Simulation summary

SnCl4 adsorbed on Si(100)-(2×1), with one OH and one H on each dimer, and every OH on the same side of the row (coverage 0.85 per nm², intact) was studied in rev-vdW-DF2//r2SCAN+rVV10 (remark: not checked against measurements; at best metastable, as a reacted form is lower in r2SCAN+rVV10), where its adsorption energy (negative if bound) equals -0.71 eV.

Ru(EtCp)2 adsorbed on fluorinated monoclinic HfO2(-111), with 18.3 F per nm² (coverage 0.76 per nm², intact) was studied in rev-vdW-DF2//r2SCAN+rVV10 (remark: not checked against measurements; the surface is metastable, as it has a lower form; a bond of the surface opens), where its adsorption energy (negative if bound) equals -0.57 eV.

SiMe3(NMe2) adsorbed on α-cristobalite SiO2(101) with 4.9 F per nm² (coverage 0.61 per nm², intact) was studied in HSE06-D3//r2SCAN+rVV10 (remark: not checked against measurements), where its adsorption energy (negative if bound) equals -0.49 eV.

Within r2SCAN+rVV10, (1,5-cyclooctadiene)dimethylplatinum adsorbed on hydroxylated α-Al2O3(0001), with 15.3 bridging OH per nm² (coverage 0.73 per nm², intact) (remark: not checked against measurements) is found to have an adsorption energy (negative if bound) of -0.90 eV.

Within ωB97M-V//r2SCAN+rVV10, Si(nPr)Cl3 adsorbed on β-Si3N4(0001) with 6.0 F and 6.0 NH per nm² (coverage 0.67 per nm², intact) (remark: not checked against measurements) is found to have an adsorption energy (negative if bound) of -0.57 eV.

Within r2SCAN+rVV10, Ti(OMe)4 adsorbed on bare Mo(110) (coverage 0.89 per nm², intact) (remark: this method missed its lab check; counts from the monomer, though the vapour can be largely dimers) is found to have an adsorption energy (negative if bound) of -3.42 eV.

Within rev-vdW-DF2, RuOF on I-precovered Ru(0001) (5.9 I/nm²) (1.02 nm² cell) (remark: this method missed its lab check on clean surfaces) is found to have an adsorption energy E_ads (negative = bound) of -4.02 eV and an adsorption energy difference from the bare surface (positive if weaker) of 0.95 eV.